Simulation summary

With DFT-r2SCAN, we obtain for substitutional Ru on Al sites at the RuAl(110)/TiN(111) interface (Ti-terminated TiN) (interface supercell with 13:21 surface cells, twist 11.3°, TiN strain components 1.7% and -1.2%, 1 antisite atom per 1.64 nm²) (remark: this method missed its lab check; an idealized interface, with no sites tried inside the TiN; the conductor would break within itself first) a change in work of separation per antisite atom from the Rice–Wang model, antisite on the RuAl fracture surface, negative for embrittlement of 0.32 eV and a change in the work of separation per unit area, antisite atom on the RuAl fracture surface of 0.03 J/m2.
With DFT-PBEsol, we obtain for Ni on a Si site at the Σ5 (210)[001] symmetric tilt grain boundary of CaF2-type NiSi2 (1.30 nm² per antisite atom) (remark: not checked against measurements; the cut leaves faces that lie above the crystal's plain ones) a Rice-Wang embrittlement energy per antisite atom, negative if embrittling, antisite atom at the most stable site of either fracture surface of 0.78 eV.